Computed values

CuTa (Pm-3m)
functional: HSE
atomic volume: 14.9 Å³/atom

NiAgF4 (P21/c), magnetic configuration: parallel
functional: r²SCAN
mean density of states in a window of roughly ±0.4 eV centred on E_F: 0.316 states/eV per atom
spin polarization around the Fermi energy: 60.45 %
largest on-site spin moment: 1.436 μ_B

WCs2O3 (P-62c)
functional: PET-OMAD-S (machine-learned potential)
atomic volume: 27.7 Å³/atom

ordered Ti0.75Hf0.25C (Cmmm), -2% isotropic strain within the (001) plane
functional: optB88-vdW
mean density of states in a window of roughly ±0.2 eV centred on E_F: 0.148 states/eV per atom